Computed values

formula & symmetry & theory & remark & result \\
\hline
CsBC8 & P63/mmc, #194 & r²SCAN & - & formation energy from the elements -0.12 eV per atom \\
BiAu17Al18S36 & Amm2, #38 & B3LYP & - & total magnetic moment per atom 0.00 μ_B/atom \\
SmYV2O6 & P21/m & HSE & 4f levels left out & computed direct band gap 2.56 eV; computed band-gap energy (incl. SOC) 2.51 eV \\
BeCN2 & Cmc21, #36 & r²SCAN & - & modulus of rigidity (G) 100 GPa; Young's modulus E 256 GPa \\